Computed values

Compound; Symmetry; System; Functional; Remark; Zr-91 spin-dipolar hyperfine constant A_dip (A∥ = A_iso + 2A_dip) [MHz]
monoclinic ZrO2; #14; Y_Zr–Sc_Zr, charge -1, spin 1/2, about C1 symmetry, nucleus: Zr with 7 O at 2.06 to 2.19 Å, 2.18 Å from the atom with the most spin; r²SCAN on HSE06 geometries; "this charge is never the stable one; the isotropic part lacks core polarization; in a test radical the isotropic part was over 25% off the all-electron value"; 0.53